First-principles data

[r2SCAN+rVV10] C24H22Na2O12P4 in P-1, (010) surface, ending in O over H, H, C (out of CO) and O, from the bulk band edges: ionization energy = 6.73 eV